Calculated properties

[r²SCAN] BaRhPd4As3 (space group Cmcm): net spin moment = 0.0 μ_B/atom